crystal & space group & system & functional & remark & result & experiment \\
\hline
C$_6$H$_{12}$CaMnO$_{12}$ (11-1) & C2/c & top layer H (out of CaCH$_2$O), then O, HO (out of H$_2$O), H (out of H$_2$O), CaCHO (out of CaCH$_2$O) and HO, from the bulk band edges & HSE06 & - & VBM depth below vacuum 6.59 eV & - \\
LiTiF$_5$ & C2/c & $\mathrm{Ga_{Ti}}$ center, at the allowed chemical potentials that minimize its formation energy & r²SCAN with HSE06 band edges & further charges may be stable & formation energy (charge +1, Fermi level at VBM) 1.22 eV; formation energy (charge 0, Fermi level at VBM) 0.74 eV; formation energy (charge -1, Fermi level at VBM) 3.99 eV & - \\
lutetium tantalate (LuTaO$_4$) & I4$_1$/a & $\mathrm{Ta_{i}}$ center & HSE06 & further charges may be stable; From another starting structure this defect rearranged the whole cell, so a lower form exists, its energies are upper limits, and its levels may be wrong & trap level E$_t$ − E$_v$ (0/-1) 4.98 eV; trap depth E$_c$ − E$_t$ (0/-1) 1.03 eV & - \\
ordered CaSe$_{0.8}$S$_{0.2}$ (105) & Immm & top layer Ca$_5$Se$_4$S, then Ca$_5$Se$_4$S & r²SCAN+rVV10 & - & mean of the two principal surface stresses (tension positive) 1.0 N/m & - \\
zinc-blende aluminum nitride & - & $\mathrm{Si_{N}}$ center & r²SCAN with HSE06 band edges & further charges may be stable & trap level E$_t$ − E$_v$ (+3/+2) 1.14 eV; trap depth E$_c$ − E$_t$ (+3/+2) 3.42 eV; trap level E$_t$ − E$_v$ (+2/+1) 1.63 eV; trap depth E$_c$ − E$_t$ (+2/+1) 2.93 eV; trap level E$_t$ − E$_v$ (+1/0) 2.41 eV; trap depth E$_c$ − E$_t$ (+1/0) 2.15 eV & AlN (P63mc): defect level below the conduction band 250 meV, or 0.25 eV (for Si, donor, activation energy) \\
ordered Mg$_{0.25}$Cd$_{0.5}$Zn$_{0.25}$O & Imma & $\mathrm{V_{O}}$ center, crystallographic site 8i, (x, y, z) = (0.23, 0.25, 0.49) & r²SCAN with HSE06 band edges & further charges may be stable & number of unpaired electrons in the +2 charge state 0.00; number of unpaired electrons in the +1 charge state 1; number of unpaired electrons in the 0 charge state 0.00 & - \\
KNaEuNbO$_5$ (101) & P4/nmm & top layer half a plane of Na, then 2 O & r2SCAN & - & mean of the two principal surface stresses (tension positive) 0.2 N/m & - \\
CuRhSnS$_4$ (011) & Imma & top layer Sn, then Cu, from the bulk band edges & r2SCAN & - & electron affinity χ 3.56 eV & - \\
CaTiTeO6 & P312 & Ca on Ti's site, in the growth that favours it most & r²SCAN with HSE06 band edges & further charges may be stable & formation energy (charge -1, Fermi level at VBM) 6.33 eV; formation energy (charge -2, Fermi level at VBM) 8.58 eV & - \\
fcc aluminum & - & migration of the $\mathrm{Cr_{Al}}$–$\mathrm{V_{Al}}$ pair & r2SCAN & The lowest form has the vacancy as far from the guest as the definition allows, so they may repel, and be kept together only by the definition & energy barrier for three-dimensional migration 1.40 eV; peak energy of the highest guest-atom jump 1.40 eV; diffusion activation energy 2.14 eV; vacancy formation energy (E$_{vf}$) 0.79 eV; binding energy of the solute-vacancy pair (positive when bound) 0.05 eV & Al (phase not stated): activation energy of diffusion 61 kcal/mol (for Cr, 773 to 923 K) \\
calcium gluconate (C$_{12}$H$_{22}$CaO$_{14}$) & C2 & (001) surface plane, top layer H, then O, from the bulk band edges & HSE06 & - & VBM depth below vacuum 6.94 eV & - \\
ordered Ge$_{0.1875}$Si$_{0.8125}$ & P1 & $\mathrm{N_{Ge}}$ center, 1a site, fractional coordinates 0, 0, 0, growth limit where the defect forms most readily & r²SCAN with HSE06 band edges & - & defect formation energy at mid-gap 3.45 eV & - \\
SrBe3O4 & P-62c & La on Sr's site, in the growth that favours it most & r²SCAN with HSE06 band edges & further charges may be stable & formation energy (charge +1, Fermi level at VBM) -3.84 eV & - \\
SiC & - & O migration by the interstitial mechanism, 4H, charge -2 & RPA+ on HSE06's orbitals & HSE06's own value at that k-point differs by 0.71 eV from that with the cell's usual sampling, so the defect's levels disperse or its state differs; this method missed its lab check & migration energy within the (0 0 1) plane 3.16 eV & - \\
K$_6$Na$_3$GaSb$_4$ & P6$_3$/mmc & $\mathrm{V_{Ga}}$ center & r²SCAN+rVV10 with HSE06 band edges & further charges may be stable & trap level E$_t$ − E$_v$ (+2/+1) 0.14 eV; trap depth E$_c$ − E$_t$ (+2/+1) 1.24 eV; trap level E$_t$ − E$_v$ (+1/-1) 1.02 eV; trap depth E$_c$ − E$_t$ (+1/-1) 0.36 eV & - \\
ordered GaSb$_{0.5}$P$_{0.5}$ & I-42d & $\mathrm{H_{i}}$ center, at the allowed chemical potentials that minimize its formation energy & r²SCAN with HSE06 band edges & - & formation energy (charge +1, Fermi level at VBM) 1.31 eV; formation energy (charge 0, Fermi level at VBM) 2.42 eV; formation energy (charge -1, Fermi level at VBM) 2.77 eV & - \\
Cs4TlSbCl12 & I41/amd & (101) surface, ending in Cl (out of TlCl4) over half a plane of Cl, SbCl2 (out of SbCl3) and Cl, from the bulk band edges & r²SCAN+rVV10 & - & electron affinity χ 5.84 eV & - \\
InAlP2 & I-42d & P on In's site & DD-RSH-CAM & - & trap level E$_t$ − E$_v$ (+2/+1) 1.08 eV; trap depth E$_c$ − E$_t$ (+2/+1) 1.40 eV; trap level E$_t$ − E$_v$ (+1/0) 1.40 eV; trap depth E$_c$ − E$_t$ (+1/0) 1.07 eV; trap level E$_t$ − E$_v$ (0/-1) 2.10 eV; trap depth E$_c$ − E$_t$ (0/-1) 0.37 eV & - \\
Te$_{0.37}$Zr$_{0.63}$Se$_2$ & P-3m1 & chemically disordered alloy & r²SCAN+rVV10 & - & E$_{form}$ -0.98 eV/atom & - \\
anti-CdI2-type dititanium oxide & - & isolated Se impurity & r2SCAN & it replaces Ti; with a chemical potential of -0.33 eV for the replaced atom & heat of solution ΔH$_{sol}$ from the pure element 0.29 eV & - \\
CdAl4Sb4S & R3m & F on S's site, in the growth that favours it most & r²SCAN+rVV10 with HSE06 band edges & - & defect formation energy at mid-gap 1.83 eV & - \\
alpha-silicon nitride & - & $\mathrm{S_{N}}$ center, 6c (0.0, 0.69, 0.04) & r²SCAN with HSE06 band edges & - & emission FWHM at room temperature for hole capture in charge state -1 0.83 eV & - \\
Mo$_3$Cr$_2$MnB$_4$ (011) & Amm2 & top layer Cr, then B and, on the other side, top layer B, then Mn & r2SCAN & - & averaged surface energy E$_{surf}$ 2.93 J m-2; mean tensile surface stress averaged over in-plane directions 3.1 N/m & - \\
PuWC$_2$ (001) & Pnma & top layer C, then W & r2SCAN & - & WF 4.34 eV & - \\
garnet YAG & - & Ni hopping between interstitial positions, q = +2, unpaired electrons: 2 & HSE06 & - & energy barrier for three-dimensional migration 0.76 eV & - \\
Hg$_2$SnS$_2$Br$_2$ (10-2) & P2$_1$/c & top layer S, then Hg, S and Sn & r²SCAN+rVV10 & - & mean of the two principal surface stresses (tension positive) 0.1 N/m & - \\
Bi$_2$P$_4$O$_{13}$ & C2/c & $\mathrm{F_{O}}$ center, Wyckoff site 8f, x = 0.11, y = 0.49, z = 0.39, optimal growth conditions for forming this defect & r²SCAN with HSE06 band edges & further charges may be stable & formation energy (charge +1, Fermi level at VBM) -2.80 eV; formation energy (charge 0, Fermi level at VBM) 1.78 eV; formation energy (charge -1, Fermi level at VBM) 5.45 eV & - \\
NdPd2O4 & I41/a & - & r2SCAN & - & atomic volume 12.5 Å^3/atom & - \\
Li2SeO4·H2O & P21 & (20-1) surface, ending in 2 H (out of O2H2) over O (out of O2H2), O, LiO, LiSe, H2O (out of O2H2), 2 O, 2 O (out of O2H2) and LiSe, from the bulk band edges & r2SCAN & - & VBM depth below vacuum 7.62 eV & - \\
rock-salt magnesium selenide & Fm-3m & single Mg ↔ Se site swap, charge: 0 & r2SCAN & ends as another defect, in which an exchanged atom lies far from the site that it was given & E$_f$ (close antisite pair) 8.55 eV & - \\
barium antimonate (BaSb$_2$O$_6$) & P-31m & $\mathrm{Sb_{i}}$ center & r²SCAN with HSE06 band edges & further charges may be stable & emission FWHM at room temperature for hole capture in charge state +2 0.66 eV & - \\
K$_6$Si$_2$O$_7$ & P2$_1$/c & $\mathrm{C_{O}}$ center, crystallographic site 2a located at 0, 0, 0 & HSE06 & - & trap level E$_t$ − E$_v$ (+2/+1) 0.66 eV; trap depth E$_c$ − E$_t$ (+2/+1) 4.59 eV; trap level E$_t$ − E$_v$ (+1/0) 1.80 eV; trap depth E$_c$ − E$_t$ (+1/0) 3.45 eV; trap level E$_t$ − E$_v$ (0/-1) 3.64 eV; trap depth E$_c$ − E$_t$ (0/-1) 1.62 eV & - \\